{"formula": "alpha-cristobalite SiO2 (101) surface carrying 4.9 × 10¹⁴ single silanols/cm²", "case": "band of the O-H stretch of weakly hydrogen-bonded OH bonded to Si (one mode per cell) at the reacting site before the step O-H* + SiH3(NiPr2) → O-SiH3* + HNiPr2, 1.6 nm² cell", "xc": "r2SCAN+rVV10", "remark": "such values missed their lab check in r2SCAN+rVV10; rough for a hydrogen-bonded group", "ν_anh (Morse estimate) [cm⁻¹]": 3500}
{"formula": "β-Si3N4(0001) with 6.0 NH2 and 6.0 NH per nm²", "case": "band of the symmetric N-H stretch of weakly hydrogen-bonded NH2 bonded to Si (2 modes per cell) at the reacting site after the step N-MoF5* + N2H4 → N-MoF4(NHNH2)* + HF (earlier: MoF6 binds at N-H and loses F as HF; one surface proton had also moved), 1.5 nm² cell", "xc": "r2SCAN+rVV10", "remark": "such values missed their lab check in r2SCAN+rVV10; the product may have lower forms; rough for a hydrogen-bonded group", "ν_anh (Morse estimate) [cm⁻¹]": 3342}
{"formula": "hydroxylated α-Al2O3(0001), with 15.3 bridging OH per nm²", "case": "band of the O-H stretch of weakly hydrogen-bonded OH bonded to two Al (one mode per cell) at the reacting site after the step O-H* + O-HfCl3* → (O)2HfCl2* + HCl (earlier: HfCl4 binds at O-H and loses Cl as HCl), 1.4 nm² cell", "xc": "r2SCAN+rVV10", "remark": "such values missed their lab check in r2SCAN+rVV10; the product may have lower forms; rough for a hydrogen-bonded group", "ν_anh (Morse estimate) [cm⁻¹]": 3387}